DFT results

Formula & Space group & Method & Energy of mixing from BiSbSeTe2 and BiSbSTe2 in the P2/m structure [meV/atom] & Shear modulus (Hill average) [GPa] & Young's modulus (Hill average) [GPa] & Highest zone-centre vibration of the computed cell [cm⁻¹] & Poisson's ratio (Hill average) \\
\hline
Bi2SSb2SeTe4 & P2/m, monoclinic & DFT-LDA & 3.328 & 23.98 & 59.85 & 182.9 & 0.248 \\